First-principles data

Sc7Ga5Ge6O30 [P1, triclinic]
functional: HSE06
remark: doubtful: it includes the strain energy of another functional's geometry
formation energy referenced to the C2/c phases of Sc2GeO5 and Ga2GeO5: 24.08 meV atom⁻¹